compound, space group, case, functional, remark, result
interstitial F in a non-crystalline In-Ga-Zn mixed oxide (In:Ga:Zn = 3:1:1 by moles of metal), -, "at a site where it rests at charge -1 as a fluoride ion, with F bonded to In at 2.16 Å, In at 2.25 Å, In at 2.49 Å, Fermi level at the conduction band minimum, against ½F2", HSE06 hybrid DFT, a learned potential made the glass; not checked against measurements; one site in one model, formation energy (charge -1) -3.05 eV
cleavage of the Si–H bond in the silicon cluster model SiH(SiH3)2–H by HCl in aqueous solution, -, "3 further explicit waters, etchant at 1 mol/L, its parts already together, direct path with no adduct", DLPNO-CCSD(T)/CBS//B3LYP-D4 plus ωB97M-V/SMD solvation, this method missed its lab check; the change with temperature is unreliable, "log10 of the Eyring rate per bond in s⁻¹ (80 °C, 1 mol/L of preassociated etchant) -4.9"
V_O close to the interface in SiO2/Si(001) model 2, -, "1.4 Å into the Si from interface 1, total charge 0, reaction: Si-Si + H2 → Si-H + H-Si", r²SCAN+rVV10, one path at one site in one model; may include a change elsewhere in the stack; not checked against measurements, energy of the transition state relative to the neutral site alone and H2 in the gas 2.09 eV; energy of the final state relative to the neutral site alone and H2 in the gas 0.31 eV
*TaCl5 + *AlCl3 → *AlCl4 + *TaCl4 on Al-terminated Al3Ta(110), -, -, harmonic transition-state theory on optB88-vdW//rev-vdW-DF2, "the same calculation in rev-vdW-DF2 missed its lab check on barriers; close to its periodic image, so may depend on the cell's size; the barrier may be too low, as DFT didn't follow the whole path", "log10 of the forward rate constant in s⁻¹ (200 °C, per site at unit coverages) 5.2; log10 of the forward rate constant in s⁻¹ (300 °C, per site at unit coverages) 6.4; log10 of the forward rate constant in s⁻¹ (400 °C, per site at unit coverages) 7.3"
amorphous InGaZnO4, -, "Ga atom (bonded to 4 O; 2.88 Å from the defect) at interstitial H (charge -1; as H on metal; nearest metals In at 1.8 Å, Zn at 2.0 Å, Ga at 2.9 Å, Ga at 3.0 Å and Ga at 3.2 Å)", HSE06 on r²SCAN geometries, such values missed their lab check; a learned potential made the glass; usually not the lowest form at this charge; includes a lasting rearrangement of the glass, quadrupole coupling C_Q of ⁷¹Ga 13.7 MHz
Al7BN8, Cm, "magnesium atom occupying an aluminum lattice site, an ordered alloy, on the 4b site with 4 N neighbours at a mean 1.90 Å", HSE06 hybrid DFT, -, "distance from the Mg atom to its nearest neighbour, N (charge +2) 1.91 Å; displacement of the Mg atom from the lattice site (charge +2) 0.28 Å; distance from the Mg atom to its nearest neighbour, N (charge +1) 1.93 Å; displacement of the Mg atom from the lattice site (charge +1) 0.23 Å"
the gas-phase reaction ZnCl2 → ZnCl + Cl, -, -, PBE0-D3(BJ), -, bond dissociation enthalpy at 298 K 422.0 kJ/mol; reaction entropy at 298 K and 1 bar 136 J/(mol K)
vacancy of oxygen at the 180-degree domain wall on (010) in polar orthorhombic (Pca21) ZrO2, -, "with the tetragonal pattern reversed and the polar layers in register, which is locally Pbca, charge 0, defect at (0.25, 0.75, 0.25) of the non-polar parent's cell, 3-fold O site, one defect per 54 Å² of wall, wall moving with oxygen crossing the cation plane", r²SCAN on r²SCAN+rVV10 geometries, not checked against measurements, barrier for the wall to step through the defect (easier direction) 0.598 eV; barrier for the wall to step through the defect (harder direction) 0.656 eV; highest overall climb for the wall to pass the defect (easier direction) 0.731 eV; highest overall climb for the wall to pass the defect (harder direction) 0.746 eV; barrier for the same area of wall without the defect 0.688 eV
a-In–Ga–Zn–O with cation ratio In:Ga:Zn = 2:1:2, -, "O atom (bonded to 4 In and 1 Zn at 1.99 to 2.63 Å), defect-free, quenched sample 2", r²SCAN with semicore states, "such values missed their lab check; a learned potential made the glass; the sign means little, as η is near 1", quadrupole coupling C_Q of ¹⁷O 1.34 MHz
gas-phase dissociation AsHPh → AsPh + H, -, -, B2GP-PLYP-D3(BJ)//ωB97X-D3(BJ), not checked against measurements, bond dissociation energy at 0 K 2.81 eV
amorphous Al2O3 with 7.2 OH per nm², -, "butyl(dimethylamino)dimethylsilane adsorbed, 2.22 nm² cell", HSE06-D3(BJ)//r²SCAN+rVV10, not checked against measurements; one patch of a glass that a learned potential made; the slab has a lower form, molecular adsorption energy (negative if bound) -1.47 eV
the fourth transition state in the aqueous cleavage of the Si-O bond of Si(NH2)3-OSiH3 (a cluster model of silicon oxynitride) by acid hydrolysis with H3O⁺, -, "3 further explicit waters, etchant at 1 mol/L, associative path; at this point: 2 H transfers", ωB97M-V/SMD//B3LYP-D4, -, Si-O Wiberg bond order (bond to the leaving group) 0.38; intrinsic atomic orbital charge on the central Si 1.76 e; intrinsic atomic orbital charge on the leaving O -0.85 e
In dangling bond (backed by two As and one O) with added Cl near the interface of HfO2 on In-terminated InAs(001), -, "0.2 Å into the InAs from interface 1, the upper cation-terminated (001) face of InAs against HfO2", HISS, "one site in one model; the site was built around H, so may be tight; a lower structure may be missing; the passivant also bonds to other atoms; not checked against measurements", binding energy (positive if bound) relative to a free Cl atom (charge 0 before and after) 3.44 eV; binding energy (positive if bound) relative to a free Cl atom (Fermi level at the VBM of InAs) 2.24 eV; binding energy (positive if bound) relative to a free Cl atom (Fermi level at mid-gap of InAs) 2.52 eV; binding energy (positive if bound) relative to a free Cl atom (Fermi level at the CBM of InAs) 2.79 eV
β-Si3N4(0001) with 6.0 NH2 and 6.0 NH per nm², -, "etch step (*N)2(*NH)Si(NH2) + HF(g) → (*N)2(*NH)SiF + NH3(g) (HF replacing NH2, with a neighbouring group of the surface as the proton's relay), 1.50 nm² cell", rev-vdW-DF2//r²SCAN+rVV10, r2SCAN+rVV10 missed its lab check on barriers; a higher saddle may lie on the way; the saddle covers only a later part of the step, activation barrier (from the adsorbed state) 1.57 eV; transition-state energy (relative to the separated reactants) 0.84 eV
non-polar Pbcn phase of HfO2 with 3.12% of the cations replaced by Mg and 1.56% of the O sites vacant for charge compensation, -, "stress-free, one quasi-random Hf31MgO63 cell", DFT (PBEsol), not checked against measurements, energy relative to the polar Pca21 phase 74.6 meV per formula unit
gaseous BCl3, -, 10 Pa in 100 Pa of N2, unimolecular rate theory on ωB97M-V//PBE0-D3(BJ), this method missed its lab check on main-group rates, log10 of an upper bound on the total one-step unimolecular decomposition rate in s⁻¹ (100 °C) -56.2; log10 of an upper bound on the total one-step unimolecular decomposition rate in s⁻¹ (200 °C) -41.6; log10 of an upper bound on the total one-step unimolecular decomposition rate in s⁻¹ (300 °C) -32.2; log10 of an upper bound on the total one-step unimolecular decomposition rate in s⁻¹ (400 °C) -25.6
gaseous W(CO)3(PH3)⁺, -, "doublet, cation of: tricarbonyl(phosphine)tungsten", ωB97X-D3(BJ), -, largest C-W-P angle 176 degrees
gas-phase ion-pair formation e⁻ + V(vinyl)Cl3 → V(vinyl)Cl2⁺ + Cl⁻ + e⁻, -, -, r²SCAN-D4//ωB97X-D3(BJ), not checked against measurements; a ground state's spin is unsure, thermochemical threshold energy at 0 K 7.94 eV
solid C3H9B (SMILES CB(C)C), -, "molecular crystal, space group C2/c, 4 formula units per primitive cell", r²SCAN-D4//rev-vdW-DF2, "the same calculation in rev-vdW-DF2 missed its lab check on differences between like compounds; the volume may be wrong, to judge by measurements", static sublimation energy (no vibrations) 32.5 kJ/mol; sublimation enthalpy at 298 K 27.3 kJ/mol; D4 dispersion part of the static sublimation energy 20.6 kJ/mol
"HfO2 in the polar orthorhombic Pca2_1 structure with Al replacing 12.5% and Si replacing 6.25% of the cations, charge-balanced by vacancies on 3.12% of the O sites", -, "stress-free, one quasi-random Hf26Al4Si2O62 cell, single domain, axis 1 the long one and 3 along the polarization as counted from fluorite", DFT (PBEsol), "not checked against measurements; uncertain, as one strain is very soft", piezoelectric constant d33 -3.5 pm/V; piezoelectric constant d31 0.1 pm/V; piezoelectric constant d32 -3.1 pm/V; piezoelectric constant d15 -4.5 pm/V; piezoelectric constant d24 17.1 pm/V
Sb on Te's site in free-standing monolayer 2H-MoTe2, -, -, r²SCAN+rVV10, such values missed their lab check, transition level above valence band (+1/0) -0.19 eV; transition level below conduction band (+1/0) 1.36 eV; transition level relative to the vacuum level (+1/0) -5.26 eV; transition level above valence band (0/-1) 0.39 eV; transition level below conduction band (0/-1) 0.79 eV; transition level relative to the vacuum level (0/-1) -4.69 eV
the gas-phase dissociative electron attachment e⁻ + ZnCl(acac) → ZnCl⁻ + acac, -, acac: acetylacetonato, ωB97M-V//ωB97X-D3(BJ), not checked against measurements, thermochemical threshold energy at 0 K 1.98 eV
regular Si-O bond near the interface of SiO2 on the polar faces of GaN, -, "1.3 Å into the amorphous SiO2 from interface 1, the Ga face, (0001), of GaN against SiO2, total charge 0, reaction: among the atoms of Si-O + H2, a step that breaks Ga-O and H-H and forms Ga-H and O-H", r2SCAN meta-GGA, one path at one site in one model; not checked against measurements, reaction energy (final less initial state) 0.21 eV
Ta (tantalum), Im-3m, Al impurity, RPBE on r²SCAN geometries, the same calculation in r2SCAN missed its lab check on differences between solutes, "equilibrium activation energy of diffusion by vacancies, from its most stable site 3.41 eV"
the aqueous cleavage of the Si-N bond of Si(NH2)3-NHSi(OH)3 (a cluster model of silicon nitride) by acid hydrolysis with H3O⁺, -, "3 further explicit waters, etchant at 1 mol/L, associative path", ωB97M-V/C-PCM//B3LYP-D4, "this method missed its lab check; probably overstates the barrier, as another protonated group would leave first; ωB97M-V's Si-N barriers are far below those from measured etch rates", "Gibbs energy barrier at 25 °C (largest rise from the reactants or any minimum reached first) 83.7 kJ/mol; log10 of the Eyring rate per bond in s⁻¹ (25 °C, 1 mol/L of etchant) -1.9"
the reaction acac* + O* → CH3C(O)CC(CH3)O* + OH* on Ir(211), -, acac: acetylacetonate, rev-vdW-DF2, not checked against measurements, reaction energy (each species adsorbed separately) -0.09 eV
low quartz (silica), -, "carbon atom occupying an oxygen lattice site, charge -2, atom: Si with 3 O at 1.63 to 1.65 Å and 1 C at 1.78 Å, part of the defect", r²SCAN ΔSCF, such values missed their lab check; the frozen core may make Si's shifts 10 to 20% too large, core-level Si 2p binding-energy shift (relative to the perfect crystal) -3.04 eV; initial-state part of the Si 2p shift (relative to the perfect crystal) -2.63 eV; final-state (screening) part of the Si 2p shift (relative to the perfect crystal) -0.41 eV
"loss of one H atom from adsorbed CHNH to the Co/Si-terminated CoSi2(110) surface, leaving HCN* and H*", -, -, harmonic transition-state theory on optB88-vdW//rev-vdW-DF2, the same calculation in rev-vdW-DF2 missed its lab check on barriers, "log10 of the forward rate constant in s⁻¹ (200 °C) 0.7; log10 of the forward rate constant in s⁻¹ (300 °C) 2.9; log10 of the forward rate constant in s⁻¹ (400 °C) 4.5; log10 of the backward rate constant in s⁻¹ (300 °C, per site at unit coverages) 7.7"
amorphous In-Ga-Zn oxide (In:Ga:Zn = 4:1:1), -, "O atom (bonded to 2 In, 1 Ga and 1 Zn at 1.92 to 2.28 Å), defect-free, quenched sample 2", LAK on r²SCAN geometries, such values missed their lab check; a learned potential made the glass, quadrupole coupling C_Q of ¹⁷O 2.61 MHz
an isolated pair of neutral Cr and Tl atoms, -, "lowest electronic state found, relative to the separate atoms", scalar-relativistic PBE0, "not checked against measurements; lacks spin-orbit coupling, which matters here", interaction energy (1 Å apart) 181.2 eV; interaction energy (1.1 Å apart) 120.2 eV; interaction energy (1.2 Å apart) 81.47 eV; interaction energy (1.3 Å apart) 54.98 eV; interaction energy (1.4 Å apart) 37.24 eV; interaction energy (1.5 Å apart) 25.12 eV
bare monoclinic-phase HfO2 (001) substrate, -, "Ti atom (in Cl3Ti; bonded to 3 Cl, and to 2 O of the surface) of reacted TiCl4 (split into Cl3Ti (on Hf and O) and Cl (on Hf)), coverage 0.95 per nm²", HSE06 ΔSCF on r²SCAN+rVV10 geometries, "its lab check passed, but had no case like this; the surface is metastable, as it has a lower form; its calibration, in a metal, may not carry over; other products may be lower; less sure, as electrons probably drifted into a level that the hole pulls down; less sure for a transition metal in a compound", "core-level Ti 2p3/2 binding energy (from the vacuum level of the adsorbate-free surface, calibrated to one measured line) 463.46 eV"
ZB gallium arsenide, -, "interstitial arsenic, charge 0, spin 1/2, about Cs symmetry, nucleus: Ga with 5 As at 2.44 to 2.72 Å, 2.72 Å from the atom with the most spin, mean of 2 alike", PBEsol on HSE06 geometries, -, net spin on the atom (in its Voronoi cell) 0.022 electrons